DFT results

Compound  System  Theory  Remark  Fraction of electrons reflected into another band
clean, atomically flat MnP-type PdSi(010) surface  1×1 surface unit cell  r2SCAN  not checked against measurements  0.30
Si-terminated C49 TiSi2(110) with a flat, clean surface  cut with its top layer 0.50 Å above the next (Ti) layer, primitive surface cell  r2SCAN  not checked against measurements; a lower electronic state was found but not used  0.11
bare, step-free MnP-type IrSi(101) surface with Si as the terminating layer  cut with its top layer 0.52 Å above the next (Si) layer, termination variant 1, primitive surface cell  r2SCAN  not checked against measurements  0.19
Si-terminated A15 Mo3Si(111) with a flat, clean surface  1×1 surface unit cell  r2SCAN  not checked against measurements  0.67
clean, atomically flat CrB-type HfAl(001) surface  1×1 surface unit cell  r2SCAN  not checked against measurements  0.03
fcc Rh(111) with an ordered adlayer of one H atom per primitive surface cell  primitive surface cell  r2SCAN  not checked against measurements; the layer's order was imposed; the layer has no moiré or disorder to scatter from  0.36
bare, step-free CsCl-type RuSi(100) surface with Ru as the terminating layer  1×1 surface unit cell  r2SCAN  not checked against measurements  0.01
Al-terminated CsCl-type NiAl(100) with an ordered adlayer of one H atom per primitive surface cell  primitive surface cell  r2SCAN  not checked against measurements; the layer's order was imposed; the layer has no moiré or disorder to scatter from  0.00
CsCl-type OsAl(110) with a flat, clean surface  primitive surface cell  r2SCAN  not checked against measurements; the bare face reconstructs in a wider cell  0.30
Al-terminated fluorite AuAl2(111) with a flat, clean surface  terminated with the top layer 0.87 Å above the next ((Au)) layer, (1×1) surface cell  r2SCAN  not checked against measurements  0.53
(111)-oriented FCC Ir surface with one O atom adsorbed at the same site in every primitive surface cell  1×1 surface unit cell  r2SCAN  not checked against measurements; the layer's order was imposed; the layer has no moiré or disorder to scatter from  0.36
clean, atomically flat FeB-type TiSi(010) surface  1×1 surface unit cell  r2SCAN  not checked against measurements  0.28